Simulation summary

According to transition-state theory on r2SCAN+rVV10 with PBEsol's prefactor, Al/Rh(111) (single adatom, 3% biaxial compression) (remark: not checked against measurements; the slab's magnetism may be an artefact; only a scale, as the barrier is under 3 kT) has a hopping rate per path in the easiest direction at 400 °C of 2e+11 s⁻¹.